Simulation summary

We ran GGA-PBEsol on the band of the Si-O stretch of OH bonded to Si (mixed with the motion of the slab's own bonds; bend of OH bonded to Si; the higher in wavenumber of 2 such; 2 modes per cell) at the reacting site after the step O-SiH2I* + H2O → O-SiH2(OH)* + HI (earlier: SiH2I2 binds at O-H and loses I as HI) on α-cristobalite SiO2(101) surface with 4.9 single silanol groups per nm² (1.6 nm² cell) (remark: such values missed their lab check in r2SCAN+rVV10; the product may have lower forms) and found that its harmonic wavenumber (intensity-weighted mean) is 939 cm-1.